{"formula": "amorphous Al2O3 with 7.2 OH per 100 Å² of surface", "case": "reaction C2H2N3* + H* → triazole at a full inhibitor layer of 1,2,4-triazole (bound by triazole + OH* → C2H2N3* + H2O; 2.7 per nm²), supercell area of 1.11 nm²", "xc": "transition-state theory on rev-vdW-DF2//r2SCAN+rVV10", "remark": "r2SCAN+rVV10 missed its lab check on layers' densities and losses; one patch of a glass that a learned potential made; the slab has a lower form; with estimated vibrations", "log10 of the net rate per site in s⁻¹ at 150 °C, ignoring competing reactions": -12.9, "log10 of the net rate per site in s⁻¹ at 250 °C, ignoring competing reactions": -7.5, "log10 of the net rate per site in s⁻¹ at 350 °C, ignoring competing reactions": -4.1, "log10 of the net rate per site in s⁻¹ at 450 °C, ignoring competing reactions": -1.6}
{"formula": "β-Si3N4(0001) slab carrying 6.0 OH and 6.0 NH surface groups per nm²", "case": "reaction O-H* + Hf(MeCp)2Me(OMe) → O-Hf(MeCp)2Me* + MeOH (Hf(MeCp)2Me(OMe) = methoxo(methyl)bis(methylcyclopentadienyl)hafnium), supercell area 1.50 nm², p_gas = 10 Pa", "xc": "transition-state theory on r2SCAN+rVV10", "remark": "this method missed its lab check on sticking probabilities; the slab has a lower form", "log10 of the net rate per site in s⁻¹ at 150 °C, ignoring competing reactions": -1.9, "log10 of the net rate per site in s⁻¹ at 250 °C, ignoring competing reactions": -2.5, "log10 of the net rate per site in s⁻¹ at 350 °C, ignoring competing reactions": -2.8, "log10 of the net rate per site in s⁻¹ at 450 °C, ignoring competing reactions": -3.1}
{"formula": "methylated amorphous SiO2 with 2.8 × 10¹⁴ Si-CH3/cm² and 1.4 × 10¹⁴ OH/cm² (SiOCH model)", "case": "reaction Ru(PhEt)(Et-chd) → Ru(PhEt)* + Et-chd (Ru(PhEt)(Et-chd) = (1-ethyl-1,4-cyclohexadiene)(ethylbenzene)ruthenium) at a full inhibitor layer of bis(dimethylamino)dimethylsilane (bound by SiMe2(NMe2)2 + H* → SiC4H12N* + C2H7N; 0.7 per nm²), supercell area 1.45 nm², p_gas = 10 Pa", "xc": "transition-state theory on rev-vdW-DF2//r2SCAN+rVV10", "remark": "not checked against measurements; a spectator ligand has slipped on or left its metal; no saddle was found; one patch of a glass that a learned potential made; the products lie above the transition state; the slab may have a lower form; with estimated vibrations", "log10 of the net rate per site in s⁻¹ at 150 °C, ignoring competing reactions": -39.4, "log10 of the net rate per site in s⁻¹ at 250 °C, ignoring competing reactions": -31.9, "log10 of the net rate per site in s⁻¹ at 350 °C, ignoring competing reactions": -26.7}
{"formula": "bare W(110)", "case": "reaction [C3H8N]* + HfCp(NMe2)3 → NMe2* + [C3H8N]Hf(C5H5)(NMe2)2* (HfCp(NMe2)3 = (cyclopentadienyl)tris(dimethylamido)hafnium) at a full inhibitor layer of trimethylamine (bound by NMe3 → C3H8N* + ½ H2; 3.4 per nm²), 1.48 nm² cell, gas at 10 Pa", "xc": "transition-state theory on r2SCAN+rVV10", "remark": "not checked against measurements; from a constrained structure, not a true saddle; the final products' energy is unknown; with estimated vibrations", "log10 of the net rate per site in s⁻¹ at 150 °C, ignoring competing reactions": -36.5, "log10 of the net rate per site in s⁻¹ at 250 °C, ignoring competing reactions": -30.9, "log10 of the net rate per site in s⁻¹ at 350 °C, ignoring competing reactions": -27.0}
{"formula": "amorphous HfO2 with 6.7 OH per 100 Å² of surface", "case": "reaction C4H9S* → C4H8 + S* + H* at a full inhibitor layer of butanethiol (bound by BuSH + OH* → C4H9S* + H2O; 3.3 per nm²), supercell area of 1.19 nm²", "xc": "transition-state theory on optB88-vdW//r2SCAN+rVV10", "remark": "r2SCAN+rVV10 missed its lab check on layers' densities and losses; one patch of a glass that a learned potential made; with estimated vibrations", "log10 of the net rate per site in s⁻¹ at 150 °C, ignoring competing reactions": -9.7, "log10 of the net rate per site in s⁻¹ at 250 °C, ignoring competing reactions": -5.4, "log10 of the net rate per site in s⁻¹ at 350 °C, ignoring competing reactions": -2.5, "log10 of the net rate per site in s⁻¹ at 450 °C, ignoring competing reactions": -0.4}
{"formula": "bare Ru(0001)", "case": "reaction HfCp(NMe2)3 → C11H22HfN3* + H* (by C-H scission; HfCp(NMe2)3 = (cyclopentadienyl)tris(dimethylamido)hafnium) at a full inhibitor layer of 3-hexyne (bound by hexyne → C6H9* + ½ H2; 3.2 per nm²), less one molecule per cell,, 1.57 nm² cell, gas at 10 Pa", "xc": "transition-state theory on rev-vdW-DF2//r2SCAN+rVV10", "remark": "not checked against measurements; assumes that the H is carried off; with estimated vibrations", "log10 of the net rate per site in s⁻¹ at 150 °C, ignoring competing reactions": -11.3, "log10 of the net rate per site in s⁻¹ at 250 °C, ignoring competing reactions": -10.5, "log10 of the net rate per site in s⁻¹ at 350 °C, ignoring competing reactions": -9.9}